Computed values

When Mo(CH2CHCH2)Cp(CO)2 adsorbed on Mo(110) precovered with 4.6 H per nm² (1.75 nm² surface supercell) is calculated with rev-vdW-DF2 (remark: a bond is so stretched that an adsorbate may be little more than its pieces; an adsorbed state may be short-lived), the shortest molybdenum-molybdenum bond from adsorbate to surface is 2.62 Å, the shortest C-Mo distance (adsorbate C, surface Mo) is 2.10 Å, the shortest H-Mo distance (adsorbate H, surface Mo) is 2.06 Å, the shortest O-Mo distance (adsorbate O, surface Mo) is 2.11 Å, the C-H bond length of the adsorbed species is 1.16 Å and the length of the longest C-C bond within the adsorbed species is 1.49 Å.